Simulation summary

Calculations on CH3OH adsorbed on a (10-15) ruthenium surface already carrying 1.8 acetylacetonate groups per square nanometer (1.69 nm² cell, acac: acetylacetonate) with RPBE//rev-vdW-DF2 (remark: the same calculation in rev-vdW-DF2 missed its lab check on clean surfaces; the clean surface's cell may differ in width) yield a ΔΔE_ads vs. clean surface (positive = weaker binding) of -0.11 eV.
With rev-vdW-DF2, we obtain for CH3OH adsorbed on Mo(110) with a precoverage of 4.5 N(CH3)2 nm⁻² (1.12 nm² cell) (remark: this method missed its lab check on clean surfaces; it binds differently on the clean surface) a ΔΔE_ads vs. clean surface (positive = weaker binding) of 0.54 eV.